- Zr₂PdPtGe₂ (zirconium palladium platinum germanide) (Pmc2₁, #26): MACE-MPA-0 (machine-learned potential) isotropic aggregate VS 2.787 km/s, Debye temperature derived from elastic moduli 357.6 K
- Fr₂KAlCl₆ (francium potassium aluminum chloride) (Fm-3m, #225), (110) face, 11.2 Å film: r2SCAN IP 6.55 eV
- niobium oxide dibromide (P-1, #2): LDA calculated energy band gap 0.67 eV
- TiTaIn2 (P4/mmm), (110) surface, 6.2 Å film: r2SCAN surface energy γ 1.43 J/m²